First-principles data

gas-phase ion-pair formation e⁻ + Ir(C5Me5)(C2H4)2 → Ir(C5Me5)(C2H4)⁻ + C2H4⁺ + e⁻ | B2GP-PLYP-D3(BJ)//ωB97X-D3(BJ) (remark: not checked against measurements) | 0 K thermochemical threshold energy 11.90 eV
gas-phase dissociative electron attachment e⁻ + GaCl2(dmae) → GaCl(dmae)⁻ + Cl, dmae: 2-dimethylaminoethoxo | r2SCAN-D4//ωB97X-D3(BJ) (remark: not checked against measurements) | 0 K thermochemical threshold energy 2.64 eV
gas-phase dissociative ionization e⁻ + SiMe2(iBu) → SiMe(iBu)⁺ + CH3 + 2 e⁻ | ωB97M-V//ωB97X-D3(BJ) (remark: not checked against measurements) | 0 K thermochemical threshold energy 9.99 eV
CrOCl(NH2)⁻ formation by electron attachment to gas-phase CrO2Cl(NH2) with loss of a neutral oxygen atom | ωB97M-V//ωB97X-D3(BJ) (remark: not checked against measurements; unsure, as CCSD(T) disagrees; the double hybrid and the other functionals disagree) | 0 K thermochemical threshold energy 1.69 eV
F⁻ formation from gaseous GaH2F by electron-induced ion-pair dissociation, leaving GaH2⁺ | B2GP-PLYP-D3(BJ)//ωB97X-D3(BJ) (remark: not checked against measurements) | 0 K thermochemical threshold energy 9.29 eV
gas-phase dissociative ionization e⁻ + PtMe2(cod) → PtMe(cod)⁺ + CH3 + 2 e⁻, cod: 1,5-cyclooctadiene | r2SCAN-D4//ωB97X-D3(BJ) (remark: not checked against measurements) | 0 K thermochemical threshold energy 8.79 eV
gas-phase dissociative ionization e⁻ + AlMe3(NH3) → AlMe3 + NH3⁺ + 2 e⁻ | r2SCAN-D4//ωB97X-D3(BJ) (remark: not checked against measurements) | 0 K thermochemical threshold energy 10.94 eV
O-atom loss on electron ionization of gaseous Ge(O)H (products: GeH⁺ + O + 2 e⁻) | B2GP-PLYP-D3(BJ)//ωB97X-D3(BJ) (remark: not checked against measurements) | 0 K thermochemical threshold energy 12.19 eV
dissociative electron attachment to gas-phase ScI2(OH) yielding I⁻ and ScI(OH) | CCSD(T)//ωB97X-D3(BJ) (remark: not checked against measurements) | 0 K thermochemical threshold energy 0.87 eV
Br-atom loss on electron ionization of gaseous AlHBr (products: AlH⁺ + Br + 2 e⁻) | B2GP-PLYP-D3(BJ)//ωB97X-D3(BJ) (remark: not checked against measurements) | 0 K thermochemical threshold energy 11.11 eV
the gas-phase dissociative electron attachment e⁻ + GaBr3(C2H4) → GaBr2(C2H4) + Br⁻ | CCSD(T)//ωB97X-D3(BJ) (remark: not checked against measurements) | 0 K thermochemical threshold energy 0.25 eV
the gas-phase dissociative electron attachment e⁻ + SiF3(OMe) → SiF2(OMe) + F⁻ | CCSD(T)//ωB97X-D3(BJ) (remark: not checked against measurements) | 0 K thermochemical threshold energy 3.76 eV
gas-phase DEA pathway from SbH2(SiH3) to the fragment anion SiH3⁻ and its neutral counterpart SbH2 | PBE0-D3(BJ)//ωB97X-D3(BJ) (remark: not checked against measurements) | 0 K thermochemical threshold energy 1.13 eV
I-atom loss on electron ionization of gaseous AuI2 (products: AuI⁺ + I + 2 e⁻) | B2GP-PLYP-D3(BJ)//ωB97X-D3(BJ) (remark: not checked against measurements) | 0 K thermochemical threshold energy 10.99 eV
the gas-phase ion-pair formation e⁻ + Al(NEt2) → Al⁻ + NEt2⁺ (rearranged) + e⁻ | CCSD(T)//ωB97X-D3(BJ) (remark: not checked against measurements) | 0 K thermochemical threshold energy 8.42 eV
the gas-phase ion-pair formation e⁻ + HfCl4(py) → HfCl3(py)⁺ + Cl⁻ + e⁻, py: pyridine | B2GP-PLYP-D3(BJ)//ωB97X-D3(BJ) (remark: not checked against measurements) | 0 K thermochemical threshold energy 6.84 eV
gas-phase dissociative electron attachment e⁻ + AsH(OMe) → As(OMe) + H⁻ | ωB97M-V//ωB97X-D3(BJ) (remark: not checked against measurements) | 0 K thermochemical threshold energy 2.09 eV
gas-phase dissociative ionization e⁻ + GaMe2(NHMe) → GaMe2⁺ + NHMe + 2 e⁻ | CCSD(T)//ωB97X-D3(BJ) (remark: not checked against measurements) | 0 K thermochemical threshold energy 9.75 eV
gas-phase dissociative electron attachment e⁻ + GeMe3(OAc) → GeMe2(OAc)⁻ + CH3 | B2GP-PLYP-D3(BJ)//ωB97X-D3(BJ) (remark: not checked against measurements) | 0 K thermochemical threshold energy 1.57 eV
gas-phase ion-pair formation e⁻ + In(acac) → In⁺ + acac⁻ + e⁻, acac: acetylacetonato | r2SCAN-D4//ωB97X-D3(BJ) (remark: not checked against measurements) | 0 K thermochemical threshold energy 7.07 eV
the gas-phase dissociative ionization e⁻ + InH3(CO) → InH2(CO) + H⁺ + 2 e⁻ | ωB97M-V//ωB97X-D3(BJ) (remark: not checked against measurements) | 0 K thermochemical threshold energy 16.56 eV
gas-phase dissociative electron attachment e⁻ + SiEtF → SiEt + F⁻ | r2SCAN-D4//ωB97X-D3(BJ) (remark: not checked against measurements) | 0 K thermochemical threshold energy 2.91 eV
gas-phase dissociative electron attachment e⁻ + SnH3(tBu) → SnH2(tBu)⁻ + H | CCSD(T)//ωB97X-D3(BJ) (remark: not checked against measurements) | 0 K thermochemical threshold energy 1.32 eV
Cl⁻ formation from gaseous ZnCl2(C2H4) by electron-induced ion-pair dissociation, leaving ZnCl(C2H4)⁺ | r2SCAN-D4//ωB97X-D3(BJ) (remark: not checked against measurements) | 0 K thermochemical threshold energy 7.52 eV
gas-phase dissociative electron attachment e⁻ + tBuSH → StBu + H⁻, parent molecule: tert-butanethiol | ωB97M-V//ωB97X-D3(BJ) (remark: not checked against measurements) | 0 K thermochemical threshold energy 2.97 eV
the gas-phase dissociative ionization e⁻ + BMe2F → BMeF⁺ + CH3 + 2 e⁻ | CCSD(T)//ωB97X-D3(BJ) (remark: not checked against measurements) | 0 K thermochemical threshold energy 11.42 eV
gas-phase ion-pair formation e⁻ + SiH2(OMe) → SiH2⁻ + OCH3⁺ (rearranged) + e⁻ | B2GP-PLYP-D3(BJ)//ωB97X-D3(BJ) (remark: not checked against measurements) | 0 K thermochemical threshold energy 9.95 eV
dissociative electron attachment to gas-phase TiCl3(NC4H8) yielding Cl⁻ and TiCl2(NC4H8), ligand: pyrrolidino | B2GP-PLYP-D3(BJ)//ωB97X-D3(BJ) (remark: not checked against measurements) | 0 K thermochemical threshold energy 0.88 eV
the gas-phase dissociative ionization e⁻ + Bi(OtBu) → Bi + OtBu⁺ (rearranged) + 2 e⁻ | ωB97M-V//ωB97X-D3(BJ) (remark: not checked against measurements) | 0 K thermochemical threshold energy 8.14 eV
gas-phase reaction e + AgCl(PH3) → Ag(PH3) + Cl⁺ + 2e | PBE0-D3(BJ)//ωB97X-D3(BJ) (remark: not checked against measurements) | 0 K thermochemical threshold energy 17.23 eV
gas-phase dissociative electron attachment e⁻ + Y(vinyl)Cl2 → YCl2⁻ + C2H3 | ωB97M-V//ωB97X-D3(BJ) (remark: not checked against measurements) | 0 K thermochemical threshold energy 2.00 eV
the gas-phase dissociative ionization e⁻ + SiClBr2I → SiBr2I + Cl⁺ + 2 e⁻ | CCSD(T)//ωB97X-D3(BJ) (remark: not checked against measurements) | 0 K thermochemical threshold energy 17.32 eV